First-principles data

C impurity on an interstitial site at the 35.4° Σ27 (1 -4 1)/(-11 -4 5) asymmetric boundary in bcc Mo, site ranked 2 of 67 by stability with a machine-learned interatomic potential (1 = most stable), 0.79 solute atoms/nm² by PBEsol + Landauer transport (remark: the same calculation in r2SCAN missed its lab check on pure metals' clean boundaries; the solute changed the boundary's structure) -> RA_doped − RA_clean 0.055 fΩ m², Sharvin-corrected specific resistance 0.964 fΩ m², average reflection probability R for electrons incident from the (1 -4 1) grain 55.2 %, average reflection probability R for electrons incident from the (-11 -4 5) grain 54.5 %, Landauer–Büttiker conductance per unit area 0.5690 ×10¹⁵ S/m²
C at the Σ11 [1-10] symmetric tilt grain boundary with (113) boundary plane in fcc Cu, interstitial solute, 1.18×10¹⁴ atoms/cm² by LAK + Landauer transport (remark: the same calculation in r2SCAN missed its lab check on pure metals' clean boundaries; may not be converged) -> RA_doped − RA_clean 0.148 fΩ m², Sharvin-corrected specific resistance 0.215 fΩ m², mean probability of electron backscattering at the interface 19.6 %, Landauer–Büttiker conductance per unit area 0.9103 ×10¹⁵ S/m²